First-principles data

TiSe (space group Pnma), (110) surface, 6.0 Å film by DFT-r2SCAN -> average nearest-neighbor distance 2.481 angstrom, slab thickness between the outermost nuclei 6.219 angstrom, shortest nearest-neighbor distance 2.415 angstrom
Zr3Pb2O8 (space group C2/m) by DFT-HSE06 -> compression modulus 52 GPa
V2Sn3Se10 (space group C2/m), sheet, 2 layers by DFT-r2SCAN -> density of states within about 0.2 eV of the Fermi energy 0.312 states/eV per atom, spin polarisation near the Fermi level 64.37 %, largest local spin magnetic moment μ_spin 1.483 μ_B
IrFe4, thin film exposing the (110) face, approximately 9 Å thick, {310} in cubic notation by DFT-PBEsol -> unit-cell edge length a 2.835 angstrom, unit cell dimension b 9.118 angstrom, average nearest-neighbor distance 2.426 angstrom, vertical distance between the top and bottom atoms 8.194 angstrom
AgSbTe2(010) (space group C2/m), d_slab = 8.6 Å by revTPSS -> E_vac − E_CBM 4.06 eV
Nb2LaRb2O7Cl (space group P4/mmm), N-for-O substitution (6-fold site), 14.3% N doping by DFT-PBEsol (remark: doubtful: differences from other cells or methods may come from unequal k-meshes, smearings or other settings) -> largest local spin magnetic moment μ_spin 0.737 μ_B
Sb8Se3 (space group C2/m), neutral Sb monovacancy (site 3 of 4), 44-site supercell by r2SCAN+rVV10 -> density of states within about 0.4 eV of the Fermi energy 0.220 states/eV per atom
MnMo6Te6 (space group C2/m), neutral Mo self-interstitial, 26-site supercell, all Δμ = 0 relative to the elemental phases by DFT-r2SCAN (remark: not the ground state; doubtful: it includes the strain energy of another functional's geometry) -> formation energy 2.88 eV
ZnBeS2, thin film exposing the (010) face, thickness ≈ 12 Å, indexed as {10-10} in the underlying hexagonal cell by WC -> E_vac − E_CBM 2.98 eV
WSiC2 (space group R3m), Ge-for-C substitution (site 3 of 8), 12.5% Ge doping by TM -> density of states within about 0.4 eV of the Fermi energy 0.441 states/eV per atom
Ti2HfTe6 (space group P-31m), 2D sheet, 2-layer by rVV10 -> density of states within about 0.2 eV of the Fermi energy 0.480 states/eV per atom
HfZrS2Te2 (space group P2/m), sheet, 1 layer by r2SCAN+rVV10 -> cleavage energy 0.30 J/m2